Calculated properties

With r²SCAN+U, we obtain for Na2CuCl4 [C2/m, monoclinic] an enthalpy of formation of -1.50 eV atom⁻¹.

Calculations on EuGaAl3 [I4mm, tetragonal] with r2SCAN yield an enthalpy of formation of -0.41 eV atom⁻¹.

Calculations on Cs3Rb2KF6 [C2/m, monoclinic] with r2SCAN yield an enthalpy of formation of -2.86 eV atom⁻¹.

With r2SCAN, we obtain for InGa4Sn [P6/mmm, hexagonal] an enthalpy of formation of 0.14 eV atom⁻¹.

With r²SCAN+rVV10, we obtain for NiIrSe4 [P2/m, monoclinic] an enthalpy of formation of -0.35 eV atom⁻¹.

With r²SCAN+rVV10, we obtain for HPO3 [P21/c, monoclinic] an enthalpy of formation of -1.85 eV atom⁻¹. In experiments on HPO3 (phase not stated), the formation enthalpy is -948.5 kJ/mol (single crystal, 298.15 K, relative to white phosphorus).

Calculations on Na3TiF8 [Cmcm, orthorhombic] with r2SCAN yield an enthalpy of formation of -3.07 eV atom⁻¹.

With r2SCAN, we obtain for TiNb6V [Cmmm] an enthalpy of formation of 0.03 eV atom⁻¹.

With r2SCAN, we obtain for NaPuO2(CO3) [P63/mmc] an enthalpy of formation of -2.36 eV atom⁻¹.

With r2SCAN, we obtain for TaV3C2 [Imma, orthorhombic] an enthalpy of formation of -0.50 eV atom⁻¹.

Calculations on Ni4Rh4Zn [I4/mmm, tetragonal] with r2SCAN yield an enthalpy of formation of -0.04 eV atom⁻¹.

Calculations on SrAgF6 [P-1, triclinic] with r2SCAN yield an enthalpy of formation of -2.22 eV atom⁻¹.

With r2SCAN, we obtain for MoMnIrGe [F-43m, cubic] an enthalpy of formation of -0.24 eV atom⁻¹.

With r2SCAN, we obtain for Ca3C3Br2 [Cmcm, orthorhombic] an enthalpy of formation of -1.06 eV atom⁻¹.

With r2SCAN, we obtain for NbRuAs [P-62m, hexagonal] an enthalpy of formation of -0.49 eV atom⁻¹.

With r²SCAN+rVV10, we obtain for Cs3LaPu2Te6 [C2/m, monoclinic] an enthalpy of formation of -1.57 eV atom⁻¹.

With r2SCAN, we obtain for AgIn5 [P4/mmm, tetragonal] an enthalpy of formation of 0.00 eV atom⁻¹.

With r²SCAN+rVV10, we obtain for Cs3NpBr6 [P21/c] an enthalpy of formation of -2.01 eV atom⁻¹.

With r2SCAN, we obtain for Th7Ni3 [P63mc, hexagonal] an enthalpy of formation of -0.26 eV atom⁻¹.

Calculations on C20H14O2 [P-1] with r²SCAN+rVV10 yield an enthalpy of formation of -0.11 eV atom⁻¹.

With r2SCAN, we obtain for Sc4CoAl [F-43m, cubic] an enthalpy of formation of -0.28 eV atom⁻¹.

With r²SCAN+U+rVV10, we obtain for BaFe2I8 [C2/m, monoclinic] an enthalpy of formation of -0.70 eV atom⁻¹.

Calculations on CsIO3 [R3m, rhombohedral] with r2SCAN yield an enthalpy of formation of -1.02 eV atom⁻¹. Experimentally, CsIO3 (phase not stated) has a formation enthalpy of -526.3 kJ/mol (298 K).

Calculations on NiSCl [Pmmn, orthorhombic] with r²SCAN+rVV10 yield an enthalpy of formation of -0.64 eV atom⁻¹.